Calculated properties

near-interface Si dangling-bond defect backed by one Si and two O in SiO2 on Si(111), 1.4 Å into the amorphous SiO2 from interface 1, total charge 0, reaction: Si• + NH3 → Si-NH2 + H | DFT (r2SCAN) (remark: one path at one site in one model; the bonds that change differ from those named; the released atom ends up bonded, not free; only one step of a longer route, starting from an intermediate; not checked against measurements) | relative energy of the transition state (zero: separated neutral dangling bond and NH3 gas molecule): -0.54 eV